Computed values

compound & space group & functional & bulk modulus B_0 [GPa] \\
\hline
Zr5GaSb3 & P63/mcm & DFT-r2SCAN & 121 \\